First-principles data

According to HSE06 hybrid DFT, chromium substituting for hafnium in hafnium zirconate [Pc, #7] (total magnetization (μB): 1 for q = +1, 2 for q = 0) (remark: the host also self-traps holes; such barriers missed their lab check, and real ones can be far lower) has a classical hole-capture energy barrier from the crossing of the configuration-coordinate curves, initial charge 0 of 0.00 eV and a ΔE_b for h⁺ capture (Marcus), initial charge state 0 of 0.01 eV. At the rev-vdW-DF2 on r2SCAN+rVV10 geometries level, the reaction Zn-O + H2 → Zn-H + H-O of one molecule with one Zn-O bond in vitreous ZnSnO3 (one scissile bond (2.07 Å, chosen for a low TS), attacked Zn center bound to 4 O, leaving-group O to 3 Zn and 1 Sn at 97°, 111° and 125° to the scissile bond) (remark: barely checked against measurements; a learned potential made the glass; probably about 0.2 eV too low, to judge by coupled cluster on molecules; the search is unsure in glasses with a metal; reducing the cations instead may be far more favourable; includes a lasting rearrangement of the glass) shows a ΔE‡ (relative to the separated gas molecule and glass) of 0.89 eV. At the r2SCAN+rVV10 level, an O atom (bonded to H and C; donating an H bond to O) of intact adsorbed hexafluoroacetylacetone (enol) on clean (111)-oriented Cu2O surface (0.81 nm⁻² coverage) (remark: another termination may be more stable; the surface is metastable, as it has a lower form; includes a rearrangement of the slab; at best metastable, as a reacted form is lower) shows a length of the O–H bond of 1.00 angstrom, a length of the O–C bond of 1.37 angstrom, a H···acceptor distance of the hydrogen bond donated to O of 1.61 angstrom and a z coordinate relative to the highest non-hydrogen atom of the slab without adsorbate of 1.6 angstrom. According to r2SCAN+rVV10//rev-vdW-DF2, CHOH adsorbed on Mo(321) precovered with 3.0 (CH3)3CN per nm² (1.67 nm² cell) (remark: the same calculation in rev-vdW-DF2 missed its lab check on clean surfaces; the layer rearranges into a lower form than its reference; the search may have missed a lower arrangement of the layer; the clean surface's cell may differ in width) has a weakening of adsorption relative to the clean surface (positive if weaker) of 0.18 eV. At the HSE06 on r2SCAN+rVV10 geometries level, Mg+W co-substituted AlN in the zinc blende structure (cation site fractions: Mg 25%, W 8.33%) (zero stress, one Al32Mg12W4N48 special quasirandom structure (SQS)) (remark: not checked against measurements) shows a valence-band maximum relative to that of the wurtzite phase, aligned at the anions of -0.43 eV and a ΔCBM vs. wurtzite, anion alignment of 0.48 eV. According to rev-vdW-DF2, an ordered monolayer of the phosphonic acid C18H39O3P (R-PO(OH)2 → RPO3* + H2, R = octadecyl) on clean Ru(0001) single-crystal surface (molecular coverage 4.54 nm⁻², 2 per periodic cell) (remark: this kind of calculation missed its lab check; such tilts were far too large) has an average inclination of the tails to the substrate normal of 40 deg. According to HSE06 hybrid DFT, oxygen vacancy (V_O) in the vicinity of the SiO2/Ge(001) interface (0.4 Å on the Ge side of interface 2, site bonded to 2 Ge atoms) (remark: one site in one model; shallow levels aren't counted) has a defect charge stable across the Ge bandgap of 0.00 e. According to r2SCAN + Landauer transport, substitutional Co on the Al site at the Σ5(210)[001] symmetric tilt grain boundary of CsCl-type NiAl (5.45 at/nm² of solute) (remark: this method missed its lab check on pure metals' clean boundaries; what a magnetic solute adds depends strongly on the functional; may not be converged) has a spin-up RA product of 1.97 fΩ m² and a RA_↓ of 3.03 fΩ m². According to r2SCAN ΔSCF on r2SCAN+rVV10 geometries, a C atom (bonded to H, 2 C and Co; one of 4 alike) of intact adsorbed CoCp2 on bare cubic TaN(100), distorted (coverage 0.65 per nm²) (remark: not checked against measurements; the thin slab distorts; the surface is metastable, as it has a lower form; partly dissociated, with a bond stretched by over 18%; the slab is probably too thin, so it may be 0.4 eV off) has a work-function-corrected C 1s binding energy shift vs. C with 4 bonded H neighbours in CH4 vapour (Φ of the adsorbate-free surface added) of -3.34 eV, an initial-state C 1s binding energy shift (vs. C bound to 4 H in gaseous CH4, work function of the adsorbate-free surface added) of 0.86 eV and a final-state (FS) term of the C 1s CLS (ref. C bound to 4 H in CH4 gas, adsorbate-free surface WF added) of -4.20 eV. At the optB88-vdW//rev-vdW-DF2 level, the step Al(C2H5)2* + CuI* → Al(C2H5)2I* + Cu* on θ-CuAl2(101) terminated by Al/Cu (remark: the same calculation in rev-vdW-DF2 missed its lab check) shows an E_a relative to separately adsorbed reactants of 0.06 eV. According to r2SCAN+rVV10, Al2O3 (amorphous, initially bare) after HCl adsorption to a surface coverage of 14.4 per square nanometer (in-plane supercell area: 1.11 nm2) (remark: a rebuilt layer, which a real surface needn't reach; one patch of a glass that a learned potential made) has an average Bader charge before modification on lifted surface Al bonded to 3 added Cl of 2.57 e, a mean net Bader charge after modification, lifted surface Al atoms bonded to 3 added Cl atoms of 2.52 e, a d_avg of uncleaved aluminum–oxygen back bonds before the surface is modified (surface Al subsequently raised and coordinated by 3 added Cl) of 1.747 angstrom and a ⟨d(Al–O)⟩ after modification (unbroken back bonds, lifted surface Al bound to 3 added Cl) of 1.872 angstrom. At the r2SCAN ΔSCF on r2SCAN+rVV10 geometries level, a Br atom (bonded to Ti; one of 2 alike) of intact adsorbed TiBr4 on uncovered (111) face of CoSi2 with a terminal silicon–cobalt–silicon trilayer (0.91 nm⁻² coverage) (remark: not checked against measurements; partly dissociated, with a bond stretched by over 18%; at best metastable, as a reacted form is lower) shows a BE(Br 3d5/2) + Φ(adsorbate-free surface) − BE(Br 3d5/2, Br bonded to Ti in TiBr4 gas) of -2.20 eV, a Br 3d5/2 BE shift, initial-state part (adsorbate-free surface WF added, reference: Br bonded to Ti in gas-phase TiBr4) of -0.15 eV and a Br 3d5/2 BE shift due to final-state effects, referenced to Br bound to Ti in TiBr4 vapor (WF of the adsorbate-free surface added to the BE) of -2.05 eV. According to r2SCAN ΔSCF on HSE06 geometries, an O atom (bonded to 1 Al at 1.78 Å and 2 Ga at 1.87 to 2.08 Å; 2.1 Å from the defect's centre; 0.4 Å into the amorphous Al2O3 from the interface) at a Ga dangling bond (backed by two As and one O) (charge -1; 0.1 Å into the GaAs from the interface) in a stack of Ga-terminated GaAs(001) capped with Al2O3 (remark: atoms' shifts narrowly missed their lab check; one small model of the interface) has an O 1s chemical shift from the average binding energy in the bulk-like region of the amorphous Al2O3 in the absence of the defect of -2.10 eV. According to r2SCAN+rVV10, the reaction Si-H* + Al(acac)3 → Si-Al(acac)2* + Hacac (ligand exchange on a hydrogen-ended surface) on hydrogen-passivated Si(100)-2×1 surface with one H bonded to each dimer Si atom (computational cell spanning 1.18 nm^2) has a d_Al–Si (newly formed bond, final state) of 2.49 angstrom. At the rev-vdW-DF2//r2SCAN+rVV10 level, the reaction HF(g) → HF(surface, split or whole) on rearranged model of OH-containing a-SiO2 with HF adsorbed at an areal density of 4.1 nm⁻² (in-plane supercell area: 1.45 nm2) (remark: not checked against measurements; a rebuilt layer, which a real surface needn't reach; one patch of a glass that a learned potential made) shows an avg. reaction energy, initial coverage 2.8 nm⁻², final coverage as stated of -0.76 eV. According to r2SCAN+rVV10//rev-vdW-DF2, HCOOH* decomposition to COOH* and H* on the (111) face of rhodium carrying 1.9 acetylacetonate groups per square nanometer (1.57 nm² cell, acac: acetylacetonate) (remark: not checked against measurements; the slab's lower magnetic state isn't used) has an energy of reaction with all species adsorbed separately of -0.91 eV. According to r2SCAN+rVV10, Sr+Sn co-substituted GaN in the zinc blende structure (cation site fractions: Sr 16.7%, Sn 16.7%) (zero stress, one Ga32Sr8Sn8N48 special quasirandom structure (SQS)) has an average QTAIM atomic charge of Ga of 1.61 e, an average QTAIM atomic charge of Sn of 1.96 e, an average QTAIM atomic charge of Sr of 1.45 e and an average QTAIM atomic charge of N of -1.64 e. At the DD-r2SCAN level, a defect pair of substitutional sulfur and a fluorine interstitial defect in diamond-cubic germanium (lowest-energy configuration for each charge state) shows a relaxation volume (charge state -1, electron reservoir at the VBM) of 12.4 Å³, a relaxation volume in charge state -1 with the Fermi level at the conduction band minimum of 4.7 Å³, a lower bound over defect orientations of the formation energy change per unit tensile biaxial strain in the (001) plane, charge -1, Fermi level at VBM of -96 meV/%, a (dE_f/dε_∥)_max over orientations, (001) biaxial strain, tension positive, q = -1, E_F = E_VBM of -32 meV/%, a lowest slope of formation energy vs. tensile strain among defect orientations, uniaxial stress along [110], charge -1, Fermi level at the valence band maximum of -75 meV/% and an upper limit over orientations of the formation energy vs. tensile strain slope, uniaxial stress along [110], charge -1, Fermi energy at the valence band edge of 44 meV/%. At the r2SCAN+rVV10 level, the reaction Ca-O + H2 → Ca-H + H-O of one molecule with one Ca-O bond in vitreous CaMgSi2O6 (representative site with a 2.33 Å Ca–O bond, target Ca bound to 8 O, leaving O bound to 1 Si, 1 Mg and 2 Ca inclined at 84°, 91° and 140° to the bond) (remark: barely checked against measurements; a learned potential made the glass; other bonds change too; probably about 0.2 eV too low, to judge by coupled cluster on molecules; the search is unsure in glasses with a metal) shows a ΔE‡ (relative to the separated gas molecule and glass) of 2.05 eV. At the rev-vdW-DF2 level, the elementary step CH3CHCH2* → CH3CHCH* + H* at the Si/Ti-terminated (0001) surface of Ti5Si3 (remark: not checked against measurements; the program warned about an electronic state) shows an energy of reaction with all species adsorbed separately of -1.17 eV. According to DD-r2SCAN, carbon substituting for oxygen in A-type lanthanum(III) oxide (N↑ − N↓ equivalent to 0 μB at q = +6 and 1 μB at q = +5, higher-lying local minimum at q = +5) (remark: it has rearranged away from the named sites; one charge is never the lowest (negative U); an unsure charge correction) has a mass-weighted displacement ΔQ between charge states +6 and +5 of 6.72 amu^½ Å and a maximum atomic displacement between charge states +6 and +5 of 0.71 angstrom. At the HISS + one-dimensional multiphonon theory with HSE06 coupling level, Al on Ga's site next to interstitial O in InGaZnO4 [P2/m] (with its cations ordered, net spin 1 μB at charge -1 and 0 μB at charge -2, in a metastable form at charge -2) (remark: one charge is never the lowest (negative U); the pair isn't bound at some charges; one vibration describes it poorly; such values missed their lab check badly, and real capture can be far faster) shows a direct multiphonon electron capture cross-section at room temperature, charge state -1 of 6e-19 cm². At the DFT-LDA level, cation-codoped polar orthorhombic HfO2 containing Mg (6.25% of cation sites) and W (6.25% of cation sites) (fully relaxed, one Hf28Mg2W2O64 special quasirandom structure (SQS), single-domain, x_1 along the long axis and x_3 along P, with P referenced to fluorite) (remark: not checked against measurements) shows a piezoelectric constant e33 of -1.50 C/m², a piezoelectric constant e31 of -1.60 C/m², a piezoelectric constant e32 of -1.34 C/m², a piezoelectric constant e15 of -0.22 C/m² and a piezoelectric constant e24 of 0.71 C/m². At the HSE06 on r2SCAN geometries level, an O atom (bonded to 3 Ga; 3.77 Å from the defect) at interstitial H (charge -1; as a hydroxyl; nearest metals Ga at 2.4 Å, Ga at 2.6 Å, Zn at 2.6 Å, Ga at 2.7 Å and Zn at 2.9 Å) in amorphous Ga-Zn oxide (Ga:Zn = 5:1) (remark: such values missed their lab check; a learned potential made the glass; metals trap two of the electrons; includes a lasting rearrangement of the glass) shows a C_Q(¹⁷O) of 6.33 MHz.